First-principles data

Crystal & Space group & System & Functional & Remark & EB(S 2p) − EB(S 2p, perfect crystal) [eV] \\
\hline
2H-molybdenum(IV) sulfide & P6₃/mmc, #194 & oxygen substituting for sulfur complexed with oxygen substituting for sulfur, 2H polytype, at the measured lattice, charge 0, atom: S with 3 Mo at 2.39 to 2.41 Å, 5.5 Å from the defect & PBEsol ΔSCF on r²SCAN geometries & such values missed their lab check, which had only other elements & 0.05 \\